Simulation summary

* glassy Zr0.89Ti0.11O2: DFT-r2SCAN (remark: a learned potential made the glass) DC dielectric constant 25.5
* glassy Si–B–C–N (35 at.% Si, 11 at.% B, 46 at.% C and 8 at.% N, mass density 2.866 g cm⁻³): DFT-r2SCAN (remark: a learned potential made the glass) DC dielectric constant 13.2
* amorphous Si66Al34 oxynitride with 35% N: DFT-r2SCAN (remark: a learned potential made the glass) DC dielectric constant 6.87
* amorphous H44C29Si17O10 at 2.284 g/cm³: DFT-r2SCAN (remark: a learned potential made the glass) DC dielectric constant 5.67